DFT results

According to ωB97M-V/SMD//B3LYP-D4, the first transition state for Ge–O bond cleavage in Ge(OGeH₃)₂(OH)-OGeH₃ (GeO₂ cluster model) by H₃PO₄ in water (3 further explicit waters, etchant at 1 mol/L, associative path; at this point: Ge-O forms) has a Wiberg index of the scissile Ge–O bond to the leaving group of 0.69, an IAO charge on the central Ge atom of 1.71 e, a charge of the departing O atom in the intrinsic atomic orbital basis of -0.88 e and a Wiberg index for the partially formed Ge-O bond of 0.18. At the ωB97M-V/SMD//B3LYP-D4 level, the fourth transition state in the aqueous cleavage of the Ge-O bond of GeF3-OSi(OH)3 (a cluster model of a silicate of Ge) by HCl (3 further explicit waters, etchant at 1 mol/L, its parts already together, associative path; at this point: H transfer) shows a Wiberg index of the scissile Ge–O bond to the leaving group of 0.30, an IAO charge on the central Ge atom of 1.69 e and a charge of the departing O atom in the intrinsic atomic orbital basis of -0.81 e.